BeP2Si [I-42d, no. 122], conduction electrons by HSE06 + spin-orbit coupling -> thermopower S with 1e+18 carriers/cm³ at 300 K -492 uV/K, thermopower S with 1e+19 carriers/cm³ at 300 K -295 uV/K, thermopower S with 1e+20 carriers/cm³ at 300 K -118 uV/K, thermopower S with 1e+21 carriers/cm³ at 300 K -34 uV/K